LAK on r²SCAN geometries run on amorphous InGaZnO4 of low density (4.75 g/cm³), O atom (bonded to 2 In and 1 Zn; 3.50 Å from the defect) at interstitial H (charge -1; as a hydroxyl; nearest metals Zn at 2.4 Å, In at 2.6 Å, In at 2.6 Å, In at 2.9 Å and Zn at 3.2 Å) (remark: such values missed their lab check; a learned potential made the glass; it may ionize in a larger cell; metals trap two of the electrons, and in HSE06 such forms are almost never as stable as charge +1) finished: ¹⁷O quadrupole coupling C_Q (eQV_zz/h) = 3.25 MHz
PBEsol ΔSCF on r²SCAN+rVV10 geometries run on bare NiSi(010), in the setting Pnma, whose b is the shortest axis, O atom (bonded to 2 Si of the surface) of reacted N2O (split into N2 (on Ni) and O (on Si)), coverage 0.89 per nm² (remark: not checked against measurements; the thin slab distorts; the surface is metastable, as it has a lower form; other products may be lower) finished: O 1s CLS vs. N-bonded O in gas-phase N₂O (WF of the adsorbate-free surface added) = -6.50 eV
HSE06 on r²SCAN geometries run on amorphous In₂O₃, O atom (bonded to 4 In at 2.08 to 2.39 Å), defect-free, quenched sample 1 (remark: such values missed their lab check; a learned potential made the glass) finished: ¹⁷O quadrupole coupling C_Q (eQV_zz/h) = 2.08 MHz
hybrid DFT (HSE06) run on monoclinic HfO₂, F–H defect pair (F_O–Hᵢ), on the O site with 3 Hf neighbours at a mean 2.08 Å, net spin 1 μB at charge +1 and 0 μB at charge 0, in a metastable form at charge +1 (remark: one charge is never the lowest (negative U)) finished: configuration coordinate displacement ΔQ for the +1/0 transition = 3.75 amu^½ Å, maximum ionic displacement between the +1 and 0 charge states = 0.90 Å
rev-vdW-DF2 run on Co(CH₂CHCH₂)(CO)₃/CoSi₂(110) with mixed Co/Si termination finished: longest intra-adsorbate Co-C bond length = 2.11 Å, d(C–C) in the adsorbate = 1.41 Å, longest intra-adsorbate C-O bond length = 1.16 Å
PBE0-D3(BJ)/SMD//B3LYP-D4 run on the aqueous oxidation of the Ge-Ge bond of Ge(GeH3)(SiH3)(OH)-GeH3 (a cluster model of SiGe) by peracetic acid, 3 further explicit waters, etchant at 1 mol/L, one-step oxidation (remark: this method missed its lab check; B3LYP-D4 and ωB97M-V disagree, so the saddle may be misplaced; ωB97M-V's barriers for Ge and SiGe are far above those from measured etch rates) finished: largest free energy barrier at 25 °C measured from the reactants or any preceding minimum = 114.2 kJ mol⁻¹, log10 of the per-bond transition state theory rate in s⁻¹ at 25 °C in 1 M etchant = -7.2
transition-state theory on rev-vdW-DF2//r²SCAN+rVV10 (no better than guessing on published processes) run on bare Co(0001) versus amorphous SiO2 with 4.1 OH per nm², initial uptake of tricarbonyl(trimethylenemethane)ruthenium after the inhibitor 3-hexyne (100 Pa; a layer with a one-molecule gap in each cell wherever it stays), precursor at 10 Pa (remark: this method missed its lab check on sticking probabilities; first steps on ideal surfaces, not a film's selectivity; one patch of a glass that a learned potential made; the limits are for a further step that takes 1 s or no time; the reference surface relaxed to a lower form; the slab has a lower form; this approach missed its lab check on selectivity; uptake on Co(0001) is rough) finished: lower limit of log10 of the uptake-rate ratio Co(0001)/SiO₂ at 250 °C = 2.2, lower limit of log10 of the uptake-rate ratio Co(0001)/SiO₂ at 350 °C = 1.9, upper limit of the log10 uptake-rate ratio Co(0001)/SiO₂ at 250 °C = 4.6, upper limit of the log10 uptake-rate ratio Co(0001)/SiO₂ at 350 °C = 5.9
rev-vdW-DF2//r²SCAN+rVV10 run on clean Ru(0001) surface, reaction HfCp(NMe2)3 → C11H22HfN3* + H* (by C-H scission; HfCp(NMe2)3 = (cyclopentadienyl)tris(dimethylamido)hafnium) at a full inhibitor layer of bis(dimethylamino)dimethylsilane (bound by SiMe2(NMe2)2 → SiC6H17N2* + ½ H2; 1.9 per nm²), less one molecule per cell,, 1.57 nm² cell (remark: not checked against measurements) finished: transition-state energy relative to the separated reactants = -0.92 eV, activation energy from the adsorbed state = 0.56 eV, increase in TS energy caused by the inhibitor, relative to the uninhibited surface, each at its best site = 1.42 eV, reaction energy from the separated reactants to the adsorbed products = -1.73 eV
rev-vdW-DF2//r²SCAN+rVV10 run on HfI₄(ads) on a-SiO₂, OH site density 4.1 /nm², coverage 0.69 per nm², intact (remark: the same calculation in r2SCAN+rVV10 missed its lab check; one small patch, and a learned potential made the glass; the surface is metastable, as it has a lower form) finished: energy of adsorption, negative when adsorption is favorable = -1.10 eV
DFT (r2SCAN) run on Ge in #227, ordered alloy formed by replacing 1 out of every 16 Ge atoms with Mg, neutral Ge15Mg cell of symmetry F-43m, in shear on (111) along [11-2], other stresses relaxed (remark: not checked against measurements; earlier instabilities weren't tested) finished: τ_ideal (true shear stress, first peak) = 4.66 GPa, critical engineering shear strain at the stress peak = 25.8 %, relative change in theoretical shear strength compared with the undoped material = -24.7 %
scalar-relativistic ωB97M-V run on pair of neutral Li and Hg atoms in vacuum, lowest electronic state found, relative to the separate atoms (remark: not checked against measurements) finished: V(r = 0.4 Å) = 765.4 eV, V(r = 0.45 Å) = 551.5 eV, V(r = 0.5 Å) = 406.5 eV, V(r = 0.6 Å) = 234.6 eV, V(r = 0.7 Å) = 143.8 eV, V(r = 0.8 Å) = 91.34 eV
DFT (PBEsol) run on rock-salt TiN, W–vacancy defect pair (WTi–VTi), in the lowest form on its migration path (remark: a rival form or path lies close; not checked against measurements) finished: lowest principal elastic dipole moment (positive sign: defect expands the lattice) = -5.0 eV, intermediate principal elastic dipole component (sign convention: positive = expansive) = -4.8 eV, largest principal value of the elastic dipole tensor (positive for lattice expansion) = -2.9 eV
RPBE//r²SCAN+rVV10 run on H adsorbed on clean Cu(111), coverage 18.2 nm⁻², reaction H(g) → H(surface), 0.66 nm² cell (remark: r2SCAN+rVV10 missed its lab check) finished: mean reaction energy between zero coverage and this coverage = -2.23 eV
HSE06 on r²SCAN geometries run on amorphous In-Ga-Zn-O (In:Ga:Zn = 2:2:1), Zn atom (bonded to 4 O at 1.91 to 2.12 Å), defect-free, quenched sample 3 (remark: such values missed their lab check; a learned potential made the glass) finished: nuclear quadrupole coupling constant C_Q of ⁶⁷Zn = 21.5 MHz
harmonic transition-state theory on r²SCAN+rVV10//rev-vdW-DF2 run on the reaction cyclo[CH(SiI3)CHCHCHCH]* → cyclo[CH(SiI2)CHCHCHCH]* + I* on Si-terminated Mo3Si(110) (remark: the same calculation in rev-vdW-DF2 missed its lab check on barriers) finished: log10 k_fwd (s⁻¹) at 200 °C = 8.4, log10 k_fwd (s⁻¹) at 300 °C = 9.2, log10 k_fwd (s⁻¹) at 400 °C = 9.7, base-10 logarithm of the per-site reverse rate constant in s⁻¹ at 300 °C and unit coverages = 1.1, log10 of the reaction probability per gas-surface collision at 300 °C = 0.0
scalar-relativistic r²SCAN run on pair of neutral Ge and Ta atoms in vacuum, lowest electronic state found, spin-unrestricted finished: ⟨S^2⟩ at 1.4 Å separation = 3.76, ⟨S^2⟩ at 1.5 Å separation = 3.76, ⟨S^2⟩ at 1.6 Å separation = 3.77, ⟨S^2⟩ at 1.8 Å separation = 3.78, ⟨S^2⟩ at 2 Å separation = 3.82, ⟨S^2⟩ at 2.2 Å separation = 3.81
ωB97M-V//ωB97X-D3(BJ) run on gas-phase ligand-exchange intermediate (reactants NbI₅ + AlCl₃, products NbClI₄ + AlCl₂I), singlet, with both the old and the new bonds (remark: not checked against measurements) finished: enthalpy minus the summed enthalpies of the isolated reactants, all at 298 K = -88.8 kJ mol⁻¹
ωB97M-V/SMD//B3LYP-D4 run on aqueous Si(CH₃)(NH₂)₂-NHSiH₃ + HF₂⁻ reaction (Si–N cleavage, SiCN cluster model), 3 further explicit waters, etchant at 1 mol/L, associative path (remark: this method missed its lab check) finished: free energy of the pre-reaction complex with respect to the isolated reactants at 25 °C = 21.4 kJ mol⁻¹, ΔG of TS1 for Si-F bond formation at 25 °C with respect to the separate reactants = 32.7 kJ mol⁻¹, ΔG(INT1, adduct) at 25 °C relative to separated reactants = -25.9 kJ mol⁻¹, G_rel of intermediate 2 (adduct, 25 °C, reference: reactants at infinite separation) = 52.7 kJ mol⁻¹, relative free energy ΔG of the adduct INT3 at 25 °C with the separated reactants as reference = 6.9 kJ mol⁻¹, Gibbs free energy change at 25 °C on going from the separated reactants to transition state 4 (breaking of the Si-N bond) = 19.0 kJ mol⁻¹
r²SCAN-D4//ωB97X-D3(BJ) run on gas-phase dissociative ionization e⁻ + ScMe3 → ScMe2⁺ + CH3 + 2 e⁻ (remark: not checked against measurements) finished: reaction threshold energy from thermochemistry at 0 K = 8.65 eV
PBE0-D3(BJ) run on the gas-phase reaction ZrCl3(NMe2) → ZrCl2(NMe2) + Cl (remark: not checked against measurements) finished: reaction enthalpy for bond cleavage at 298 K = 483.2 kJ mol⁻¹, ΔrS(298 K, 1 bar) = 131 J/(mol K)
HSE06 (relaxed in HSE06) run on F on O's site in amorphous In-Ga-Zn oxide (In:Ga:Zn = 2:1:3), at an O site originally bonded to Ga at 1.87 Å, Zn at 1.97 Å, Zn at 2.02 Å, Zn at 2.20 Å, Fermi level at the conduction band minimum, against ½F2 and ½O2 (remark: a learned potential made the glass; not checked against measurements; one site in one model; includes a lasting rearrangement of the glass) finished: formation energy in charge state -1 = 0.20 eV
HSE06-D3(BJ)//r²SCAN+rVV10 run on β-Si₃N₄(0001) (OH: 6.0 nm⁻², NH: 6.0 nm⁻²), etch step (*N)2(*NH)Si(OH) + HF(g) + NH3(g) → (*N)(*NH)SiF(OH) + *NH + NH3(g) (HF breaking the Si-N back bond (to *N), with NH3 as the proton's relay), 1.50 nm² cell (remark: one edge is a state of the slab's back; the surface is metastable, as it has a lower form) finished: theoretical pre-reaction bandgap of the thin slab with surface states = 5.02 eV, slab HOMO energy vs. vacuum before the reaction step = -7.26 eV, energy of the lowest unoccupied state of the initial slab, referenced to vacuum = -2.24 eV, theoretical thin-slab E_gap incl. surface states after reaction and desorption of any volatile product = 5.01 eV, E_HOMO − E_vac of the slab (after the step, any gaseous product desorbed) = -7.05 eV, lowest unoccupied energy level of the slab relative to vacuum after the reaction step and removal of any gaseous product = -2.04 eV
ωB97M-V//ωB97X-D3(BJ) run on gas-phase electron-impact dissociative ionization WHF + e⁻ → F⁺ + WH + 2e⁻ (remark: not checked against measurements) finished: reaction threshold energy from thermochemistry at 0 K = 23.14 eV
r²SCAN+rVV10 run on Si dangling bond with two Ge back bonds and one O back bond near the interface between a HfO₂/SiO₂ stack and Si₀.₇₅Ge₀.₂₅(001) strained to the Si lattice constant, 0.4 Å into the Si0.75Ge0.25 from interface 4, the lower (001) face of Si0.75Ge0.25 against SiO2, total charge 0, reaction: Si-H + H2O → Si-OH + H2 (remark: one path at one site in one model; not checked against measurements) finished: forward barrier height = 2.44 eV